1. Zr3S4Te2 [P-3m1, No. 164], +0.5% equibiaxial strain in (0001): r2SCAN meta-GGA density of states N(E) averaged over approximately E_F ± 0.2 eV 0.192 states/eV per atom
2. Mg2TiCu [I4/mmm, No. 139], fixed Mg2ZrCu cell: BLYP density of states N(E) averaged over approximately E_F ± 0.2 eV 0.719 states/eV per atom
3. Pb3Ge2Si [P3m1, No. 156]: PBEsol+D3(BJ) density of states N(E) averaged over approximately E_F ± 0.2 eV 0.129 states/eV per atom
4. MnAl [P4/mmm, No. 123], under 5 GPa pressure: rVV10 density of states N(E) averaged over approximately E_F ± 0.2 eV 0.983 states/eV per atom, avg. Fermi velocity v_F 2.804 10⁵ m/s, electron spin polarization in an energy window around E_F -81.65 %, max. atomic spin moment m_s 1.781 μB; vs expt.: MnAl (τ, P4/mmm) at ambient pressure: ordered moment 1.94 μB (for Mn)
5. VNb2CN2 [I4/mmm, No. 139], fixed TiNb2CN2 cell: DFT-LDA density of states N(E) averaged over approximately E_F ± 0.2 eV 0.553 states/eV per atom
6. ZrHfAlC [P-3m1, No. 164], fixed ZrNbAlC cell: HSE06 hybrid DFT density of states N(E) averaged over approximately E_F ± 0.2 eV 0.249 states/eV per atom
7. Sb4GaP4As [Imm2, No. 44]: DFT-LDA density of states N(E) averaged over approximately E_F ± 0.2 eV 0.327 states/eV per atom
8. LaGaSi [Pmmm, No. 47]: HSE06 hybrid DFT density of states N(E) averaged over approximately E_F ± 0.2 eV 0.198 states/eV per atom
9. ordered HfS1.5Te0.5 [P3m1, No. 156]: DFT-LDA density of states N(E) averaged over approximately E_F ± 0.2 eV 0.243 states/eV per atom
10. Mo2Ag2Cu [I4mm], at 12 GPa: v2-sregTM density of states N(E) averaged over approximately E_F ± 0.2 eV 0.640 states/eV per atom
11. InBPSb [Pmm2, No. 25]: DFT-LDA density of states N(E) averaged over approximately E_F ± 0.2 eV 0.237 states/eV per atom
12. LiPd5As [P4/mmm, No. 123]: optB86b-vdW (remark: doubtful) density of states N(E) averaged over approximately E_F ± 0.2 eV 0.465 states/eV per atom
13. Cu2GeS3 [Imm2], -1.5% uniaxial strain along [010]: TM density of states N(E) averaged over approximately E_F ± 0.2 eV 0.080 states/eV per atom
14. TaNb2S2Se4 [P3m1], on the lattice of TaPt2S2Se4: rev-vdW-DF2 density of states N(E) averaged over approximately E_F ± 0.2 eV 0.781 states/eV per atom
15. TiAuGa2 [P4/mmm, No. 123], fixed TiAuAl2 cell: MS-PBEl density of states N(E) averaged over approximately E_F ± 0.2 eV 0.451 states/eV per atom, avg. Fermi velocity v_F 5.333 10⁵ m/s
16. CdSnSe [P3m1, No. 156]: DFT (PBEsol) density of states N(E) averaged over approximately E_F ± 0.2 eV 0.342 states/eV per atom, avg. Fermi velocity v_F 7.751 10⁵ m/s, Hill-averaged shear modulus G_H 19.14 GPa, Young's modulus (Voigt–Reuss–Hill average) 50.74 GPa, c11 73.20 GPa, c12 23.02 GPa
17. HfCu2Si2 [I4/mmm, No. 139]: HSE12s+SOC density of states N(E) averaged over approximately E_F ± 0.2 eV 0.184 states/eV per atom
18. NiCu2 [I4/mmm, No. 139]: optB88-vdW density of states N(E) averaged over approximately E_F ± 0.2 eV 0.666 states/eV per atom, avg. Fermi velocity v_F 4.460 10⁵ m/s
19. HfTiWN3 [I4mm, No. 107]: HSE06 hybrid DFT (remark: doubtful) density of states N(E) averaged over approximately E_F ± 0.2 eV 0.207 states/eV per atom
20. NbZn2Ga [P4/mmm, No. 123], under uniaxial strain of -2.25% in the [100] direction: HSE06 hybrid DFT density of states N(E) averaged over approximately E_F ± 0.2 eV 0.177 states/eV per atom, avg. Fermi velocity v_F 8.746 10⁵ m/s, E(ε) − E(0) 4.858 meV/atom, σ_uniaxial (tensile > 0) -4.707 GPa
21. β-Sn [I41/amd]: HISS+SOC density of states N(E) averaged over approximately E_F ± 0.2 eV 0.402 states/eV per atom, avg. Fermi velocity v_F 14.43 10⁵ m/s
22. MAX-phase Ta2GaC: DFT (PBEsol) density of states N(E) averaged over approximately E_F ± 0.2 eV 0.377 states/eV per atom
23. TaNb2Si6 [C222, No. 21]: HSE06 hybrid DFT density of states N(E) averaged over approximately E_F ± 0.2 eV 0.290 states/eV per atom
24. TaNi2In [Fm-3m, No. 225]: HSE06 hybrid DFT density of states N(E) averaged over approximately E_F ± 0.2 eV 0.346 states/eV per atom, avg. Fermi velocity v_F 5.374 10⁵ m/s, Hill-averaged shear modulus G_H 71.49 GPa, Young's modulus (Voigt–Reuss–Hill average) 190.8 GPa, c11 246.5 GPa, c12 165.2 GPa
25. corundum-type V2O3, -3.6% equibiaxial strain in (10-10): PBEsol+SOC density of states N(E) averaged over approximately E_F ± 0.2 eV 0.752 states/eV per atom, max. atomic spin moment m_s 1.158 μB, magnitude of the largest atomic orbital magnetic moment 0.021 μB; vs expt.: unstrained V2O3 (R-3c): ordered moment 1.2 μB (for V)
26. Mn2HfGeN4 [Cm, No. 8]: r2SCAN meta-GGA (remark: not the ground state) density of states N(E) averaged over approximately E_F ± 0.2 eV 0.111 states/eV per atom, electron spin polarization in an energy window around E_F 99.97 %, max. atomic spin moment m_s 4.080 μB
27. MoCu2 [I4/mmm, No. 139], fixed NbCu2 cell: HISS+SOC density of states N(E) averaged over approximately E_F ± 0.2 eV 0.464 states/eV per atom, avg. Fermi velocity v_F 5.625 10⁵ m/s
28. A15 Ta3Au, under uniaxial strain of +0.5% in the [001] direction: PBEsol+SOC density of states N(E) averaged over approximately E_F ± 0.2 eV 1.361 states/eV per atom
29. C40 VSi2 [P6_422, No. 181]: SCAN density of states N(E) averaged over approximately E_F ± 0.2 eV 0.550 states/eV per atom
30. In2GaNSb2 [P3m1, No. 156], +3% (11-20) biaxial strain, out-of-plane dimension fixed: r²SCAN+SOC density of states N(E) averaged over approximately E_F ± 0.2 eV 0.176 states/eV per atom, E(ε) − E(0) 17.93 meV/atom, avg. in-plane stress (+ = tension) 3.333 GPa
31. FeB-type TiSi [Pnma], +3.38% shear strain between [100] and [010]: DFT (PBEsol) density of states N(E) averaged over approximately E_F ± 0.2 eV 0.301 states/eV per atom, E(ε) − E(0) 8.298 meV/atom, shear stress 5.403 GPa
32. V2Se [P4/nmm, No. 129], fixed Ta2Se cell: HSE06+D3(BJ) density of states N(E) averaged over approximately E_F ± 0.2 eV 0.630 states/eV per atom